DFT results

Crystal & Symmetry & Functional & Modulus of rigidity (Hill average) [GPa] & Modulus of elasticity (Hill average) [GPa] & Maximum zone-centre vibrational frequency of the computational cell [cm^-1] & Voigt-Reuss-Hill Poisson ratio ν_VRH & Longitudinal wave speed c_L in a polycrystal [km/s] & Aggregate shear-wave velocity V_S [km/s] \\
\hline
ScSbS₂ & C2/c & PET-OMAD-S (machine-learned potential) & 14.57 & 40.49 & 348.1 & 0.390 & 4.397 & 1.867 \\